DFT results

beta-Si3N4, Fe interstitial, charge -2, spin 1, about Cs symmetry, nucleus: Si with 4 N at 1.71 to 1.74 Å, 3.69 Å from the atom with the most spin, mean of 2 alike
functional: HSE06
remark: the isotropic part lacks core polarization
²⁹Si principal hyperfine coupling constant (smallest in magnitude): 8.82 MHz
²⁹Si principal hyperfine coupling constant (intermediate in magnitude): 9.67 MHz
²⁹Si A-tensor eigenvalue of greatest magnitude: 10.3 MHz

Si, C–Al defect pair (C_i–Al_Si), charge 0, spin 1/2, about C2v symmetry, nucleus: Si with 4 Si at 2.33 to 2.36 Å, 3.24 Å from the atom with the most spin, mean of 4 alike
functional: HSE06
remark: the isotropic part lacks core polarization
²⁹Si principal hyperfine coupling constant (smallest in magnitude): -29.7 MHz
²⁹Si principal hyperfine coupling constant (intermediate in magnitude): -30.7 MHz
²⁹Si A-tensor eigenvalue of greatest magnitude: -43.3 MHz

α-quartz SiO2 (#154), Fe at the Si position, charge +1, spin 3/2, about C2 symmetry, nucleus: Si with 4 O at 1.59 to 1.66 Å, 3.21 Å from the atom with the most spin, mean of 2 alike
functional: HSE06
remark: the isotropic part lacks core polarization
²⁹Si principal hyperfine coupling constant (smallest in magnitude): -8.43 MHz
²⁹Si principal hyperfine coupling constant (intermediate in magnitude): -8.49 MHz
²⁹Si A-tensor eigenvalue of greatest magnitude: -12.4 MHz

4H-SiC (P63mc), vacancy of C next to a vacancy of C, 4H polytype, charge -1, spin 1/2, on the quasi-cubic site of C and the quasi-cubic site of C, about C1 symmetry, nucleus: Si with 3 C at 1.88 to 1.89 Å, with the most spin
functional: HSE06
remark: the isotropic part lacks core polarization
²⁹Si principal hyperfine coupling constant (smallest in magnitude): -369 MHz
²⁹Si principal hyperfine coupling constant (intermediate in magnitude): -370 MHz
²⁹Si A-tensor eigenvalue of greatest magnitude: -507 MHz